According to ωB97M-V//ωB97X-D3(BJ), the gas-phase ion-pair formation e⁻ + hmds → (CH3)2SiNSi(CH3)3⁺ + CH3⁻ + e⁻ (parent molecule: bis(trimethylsilyl)aminyl radical) (remark: not checked against measurements) has a 0 K thermochemical limit for the reaction of 9.31 eV.
According to ωB97M-V//ωB97X-D3(BJ), the gas-phase dissociative electron attachment e⁻ + HfCp(NMe2)2 → HfCp(NMe2) + NMe2⁻ (remark: not checked against measurements; spin-contaminated) has a 0 K thermochemical limit for the reaction of 3.41 eV.
According to CCSD(T)//ωB97X-D3(BJ), dissociative electron attachment to gas-phase SiH2(OSiH3) producing SiH2⁻ and SiH3O (remark: not checked against measurements) has a 0 K thermochemical limit for the reaction of 3.44 eV.
At the CCSD(T)//ωB97X-D3(BJ) level, the gas-phase dissociative ionization e⁻ + SiMeBr2 → SiMeBr⁺ + Br + 2 e⁻ (remark: not checked against measurements) shows a 0 K thermochemical limit for the reaction of 11.10 eV.
According to CCSD(T)//ωB97X-D3(BJ), the gas-phase dissociative ionization e⁻ + SiOF → SiF⁺ + O + 2 e⁻ (remark: not checked against measurements) has a 0 K thermochemical limit for the reaction of 12.98 eV.
According to CCSD(T)//ωB97X-D3(BJ), the gas-phase dissociative electron attachment e⁻ + Sc(vinyl)Cl2 → ScCl2⁻ + C2H3 (remark: not checked against measurements; spin-contaminated) has a 0 K thermochemical limit for the reaction of 2.13 eV.
According to CCSD(T)//ωB97X-D3(BJ), dissociative ionization of gaseous WSCl3 into WSCl2 + Cl⁺ + 2 e⁻ by electron impact (remark: not checked against measurements; some of this molecule's thresholds have a large triples correction; a ground state's spin is unsure) has a 0 K thermochemical limit for the reaction of 16.66 eV.
According to CCSD(T)//ωB97X-D3(BJ), ion-pair dissociation of gaseous GaS into Ga⁺ and S⁻ by electron impact (remark: not checked against measurements) has a 0 K thermochemical limit for the reaction of 7.47 eV.
At the B2GP-PLYP-D3(BJ)//ωB97X-D3(BJ) level, the dissociative attachment process e + GeH2Cl2 → Cl + GeH2Cl⁻ in the gas phase (remark: not checked against measurements) shows a 0 K thermochemical limit for the reaction of 1.81 eV.
At the PBE0-D3(BJ)//ωB97X-D3(BJ) level, dissociative electron attachment to gas-phase GaH2 yielding H⁻ and GaH (remark: not checked against measurements) shows a 0 K thermochemical limit for the reaction of 1.09 eV.
At the B2GP-PLYP-D3(BJ)//ωB97X-D3(BJ) level, the gas-phase ion-pair formation e⁻ + SiF3(acac) → SiF3⁻ + acac⁺ (rearranged) + e⁻ (acac: acetylacetonato) (remark: not checked against measurements) shows a 0 K thermochemical limit for the reaction of 10.80 eV.
According to ωB97M-V//ωB97X-D3(BJ), the gas-phase dissociative ionization e⁻ + BH2(OiPr) → BH2 + OiPr⁺ (rearranged) + 2 e⁻ (remark: not checked against measurements) has a 0 K thermochemical limit for the reaction of 11.65 eV.
At the PBE0-D3(BJ)//ωB97X-D3(BJ) level, the gas-phase dissociative ionization e⁻ + Ta(NtBu)H3 → Ta(NtBu)H2⁺ + H + 2 e⁻ (remark: not checked against measurements) shows a 0 K thermochemical limit for the reaction of 10.22 eV.
At the B2GP-PLYP-D3(BJ)//ωB97X-D3(BJ) level, the gas-phase ion-pair formation e⁻ + tBuBr → CH3CBr(CH2)CH3⁺ (rearranged) + H⁻ + e⁻ (parent molecule: tert-butyl bromide) (remark: not checked against measurements) shows a 0 K thermochemical limit for the reaction of 10.51 eV.
According to r²SCAN-D4//ωB97X-D3(BJ), the dissociative (e, 2e) ionization of an isolated SnH2(CO) molecule into free CO and the loosely bound complex SnH2⁺ (remark: not checked against measurements) has a 0 K thermochemical limit for the reaction of 8.44 eV.
At the PBE0-D3(BJ)//ωB97X-D3(BJ) level, the gas-phase dissociative electron attachment e⁻ + SnF4(NHMe2) → SnF3(NHMe2)⁻ (as loosely held pieces) + F (remark: not checked against measurements) shows a 0 K thermochemical limit for the reaction of 1.36 eV.
At the CCSD(T)//ωB97X-D3(BJ) level, the gas-phase dissociative ionization e⁻ + SH(NEtMe) → SH⁺ + NEtMe + 2 e⁻ (remark: not checked against measurements) shows a 0 K thermochemical limit for the reaction of 12.85 eV.
According to r²SCAN-D4//ωB97X-D3(BJ), the reaction RhF3(g) + e⁻ → RhF2⁺(g) + F(g) + 2e⁻ (remark: not checked against measurements) has a 0 K thermochemical limit for the reaction of 13.59 eV.
According to PBE0-D3(BJ)//ωB97X-D3(BJ), the dissociative attachment process e + ZnCl(OH) → Cl + Zn(OH)⁻ in the gas phase (remark: not checked against measurements) has a 0 K thermochemical limit for the reaction of 2.94 eV.
According to PBE0-D3(BJ)//ωB97X-D3(BJ), the gas-phase dissociative ionization e⁻ + ZnEt2(AsH3) → ZnEt2 + AsH3⁺ + 2 e⁻ (remark: not checked against measurements) has a 0 K thermochemical limit for the reaction of 9.83 eV.
According to ωB97M-V//ωB97X-D3(BJ), the gas-phase dissociative ionization e⁻ + GaMe(SH) → GaMe⁺ + SH + 2 e⁻ (remark: not checked against measurements) has a 0 K thermochemical limit for the reaction of 9.80 eV.
According to ωB97M-V//ωB97X-D3(BJ), the gas-phase dissociative ionization e⁻ + AuMe3(PMe3) → AuMe3⁺ + PMe3 + 2 e⁻ (remark: not checked against measurements) has a 0 K thermochemical limit for the reaction of 10.02 eV.
At the r²SCAN-D4//ωB97X-D3(BJ) level, dissociative electron attachment to gas-phase SeI3 yielding I⁻ and SeI2 (remark: not checked against measurements) shows a 0 K thermochemical limit for the reaction of -2.29 eV.
According to PBE0-D3(BJ)//ωB97X-D3(BJ), the gas-phase dissociative electron attachment e⁻ + CMe4 → CH2tBu⁻ + H (parent molecule: neopentane) (remark: not checked against measurements) has a 0 K thermochemical limit for the reaction of 4.23 eV.
According to r²SCAN-D4//ωB97X-D3(BJ), the reaction GeCl2I2(g) + e⁻ → GeClI2⁺(g) + Cl(g) + 2e⁻ (remark: not checked against measurements) has a 0 K thermochemical limit for the reaction of 11.40 eV.
At the ωB97M-V//ωB97X-D3(BJ) level, the reaction BCl2(g) + e⁻ → BCl⁺(g) + Cl⁻(g) + e⁻ (remark: not checked against measurements) shows a 0 K thermochemical limit for the reaction of 9.73 eV.
At the r²SCAN-D4//ωB97X-D3(BJ) level, the gas-phase dissociative electron attachment e⁻ + GaPhCl2 → GaCl2⁻ + Ph (remark: not checked against measurements) shows a 0 K thermochemical limit for the reaction of 0.46 eV.
According to PBE0-D3(BJ)//ωB97X-D3(BJ), the gas-phase dissociative electron attachment e⁻ + SiMe2Ph → SiMePh + CH3⁻ (remark: not checked against measurements) has a 0 K thermochemical limit for the reaction of 2.87 eV.
At the PBE0-D3(BJ)//ωB97X-D3(BJ) level, the gas-phase dissociative ionization e⁻ + AlH3(SMe2) → AlH2(SMe2)⁺ + H + 2 e⁻ (remark: not checked against measurements) shows a 0 K thermochemical limit for the reaction of 9.04 eV.
At the PBE0-D3(BJ)//ωB97X-D3(BJ) level, the gas-phase dissociative electron attachment e⁻ + ZnH(OiPr) → Zn(OiPr) + H⁻ (remark: not checked against measurements) shows a 0 K thermochemical limit for the reaction of 2.70 eV.
At the B2GP-PLYP-D3(BJ)//ωB97X-D3(BJ) level, the gas-phase dissociative electron attachment e⁻ + AsH2(NMe2) → AsH2 + NMe2⁻ (remark: not checked against measurements) shows a 0 K thermochemical limit for the reaction of 1.82 eV.
According to r²SCAN-D4//ωB97X-D3(BJ), the dissociative (e,2e) ionization of gas-phase Ni(C2H4) to C2H4⁺ and neutral Ni (remark: not checked against measurements; an electronic state is unsure) has a 0 K thermochemical limit for the reaction of 11.72 eV.